## otherwise H-covered 4H-SiC(000-1) with bilayer steps, reaction SiH3CH3(g) → SiH2CH3* + H* (dissociative adsorption; SiH2CH3 goes to the C atom and H to the Si atom) at an atom of a step's edge and a top atom bonded to it (bare Si and bare C), 2.62 nm² cell
rev-vdW-DF2//r2SCAN+rVV10 results
remark: not checked against measurements
binding energy before reaction (negative if bound): -0.45 eV
energy of the product relative to the separated reactants: -2.99 eV

## OH-terminated amorphous HfO2 (6.7 OH nm⁻²), reaction Si(nBu)(OH)3 → Si(nBu)(OH)2* + OH* (Si(nBu)(OH)3 = butyltrihydroxysilane), lateral cell area 1.19 nm², under 10 Pa of gas
transition-state theory on rev-vdW-DF2//r2SCAN+rVV10 results
remark: this method missed its lab check on sticking probabilities; one patch of a glass that a learned potential made; other bonds change too; with estimated vibrations
common logarithm of the forward reaction rate coefficient (per second, from the adsorbed state) at 250 °C: 5.9

## dissociative attachment process e + SiH2FI → F + SiH2I⁻ in the gas phase
PBE0-D3(BJ)//ωB97X-D3(BJ) results
remark: not checked against measurements
0 K thermochemical threshold energy: 4.07 eV

## amorphous InGaZnO4 of low density (5.24 g/cm³), O atom (bonded to 1 In and 2 Ga; 3.28 Å from the defect) at an O vacancy holding one H (charge +1; as H on metal; the missing O was bonded to 1 In, 1 Ga and 1 Zn; nearest metals In at 2.1 Å, Zn at 2.4 Å, Ga at 3.3 Å, In at 3.5 Å and Zn at 3.7 Å)
HSE06 on r2SCAN geometries results
remark: such values missed their lab check; a learned potential made the glass; includes a lasting rearrangement of the glass
¹⁷O quadrupolar coupling constant C_Q: 6.30 MHz

## amorphous oxide with a metal composition of In:Ga:Zn = 3:2:1, Ga atom (bonded to 4 O; 2.96 Å from the defect) at interstitial H (charge -1; as H on metal; nearest metals In at 1.9 Å, In at 2.0 Å, Ga at 2.8 Å, Ga at 3.0 Å and In at 3.5 Å)
LAK on r2SCAN geometries results
remark: such values missed their lab check; a learned potential made the glass; the structure isn't a minimum in HSE06; usually not the lowest form at this charge
NQCC C_Q for Ga-71: -24.7 MHz

## corundum (Al2O3), point defect Zr(Al), charge 0, spin 1/2, about C1 symmetry, nucleus: Al with 6 O at 1.84 to 2.01 Å, 3.5 Å from the atom with the most spin
PBEsol on HSE06 geometries results
remark: the isotropic part lacks core polarization
²⁷Al Fermi contact coupling A_iso: 28.9 MHz
axial part b of the aluminum-27 hyperfine interaction (A∥ = A_iso + 2b): 1.52 MHz

## GaN (P63mc), arsenic on the nitrogen sublattice at a threading screw dislocation with b = [0001], b = [0001], line direction [0001], lowest-energy core found, one defect every 10.4 Å along the line
DFT (r2SCAN) results
dNN(As), bulk, q = 0: 2.26 Å
Lowdin charge of As, bulk defect in charge state 0: -0.21 e
ΔV_rel (bulk, q = 0): 17.1 Å^3

## amorphous oxide with a metal composition of In:Ga:Zn = 10:1:1, O atom (bonded to 3 In; 3.86 Å from the defect) at an O vacancy holding one H (charge +1; as H on metal; the missing O was bonded to 3 In and 1 Zn; nearest metals In at 2.1 Å, In at 2.2 Å, Zn at 2.4 Å, In at 2.8 Å and In at 3.4 Å)
DFT (r2SCAN) results
remark: not checked against measurements; a learned potential made the glass; without the cell's charged background, about 0.2 eV higher per unit of positive charge; with the core hole its sign may differ
O 1s binding energy shift in the initial-state approximation, relative to the O mean in the pristine film: -0.59 eV
initial-state ΔBE(O 1s) vs. the same atom without the defect: 0.09 eV

## Ga-substituted Pbca Hf0.5Zr0.5O2 (antipolar orthorhombic), Ga/(all cations) = 12.5%, compensating O vacancy site fraction = 3.12%, fully relaxed Hf14Zr14Ga4O62 supercell, one special quasi-random structure
r2SCAN+rVV10 results
average Bader charge per Ga atom: 2.01 e
average Bader charge per Hf atom: 2.72 e
average Bader charge per Zr atom: 2.69 e
average Bader charge per O atom: -1.35 e

## amorphous oxide with a metal composition of In:Ga:Zn = 1:1:2, Ga atom (bonded to 4 O; 3.46 Å from the defect) at an O vacancy (charge +2; the missing O was bonded to 2 Ga and 1 Zn; nearest metals Ga at 2.1 Å, Zn at 2.4 Å, Zn at 3.1 Å, Ga at 3.2 Å and Zn at 3.5 Å)
DFT (r2SCAN) results
remark: such values missed their lab check; a learned potential made the glass
NQCC C_Q for Ga-71: -4.0 MHz
quadrupolar asymmetry: 0.29

## amorphous SiO2 with 2.1 OSiMe3 and 2.1 OH per nm², recoil ejection of H from the surface, kick along the outward normal to the H atom, which has 1 H-C bond to the surface and is outermost, 1.45 nm² cell at 0 K, one trajectory after a recoil of 4.964 eV
r2SCAN molecular dynamics results
remark: a learned potential made the glass
perpendicular kinetic energy E⊥ of H at 1.86 fs: 3.26 eV
perpendicular kinetic energy E⊥ of H at 4.44 fs: 1.19 eV
perpendicular kinetic energy E⊥ of H at 8.74 fs: 0.34 eV
perpendicular kinetic energy E⊥ of H at 20 fs: 0.04 eV
perpendicular kinetic energy E⊥ of H at 42.08 fs: 0.03 eV

## oxygen vacancy in amorphous In–Ga–Zn–O (In:Ga:Zn = 3:1:2), 168-atom supercell, sample 7
hybrid DFT (HSE06) results
remark: a learned potential made the glass; not checked against measurements
long-range diffusion barrier relative to the most stable site, q = +2: 1.68 eV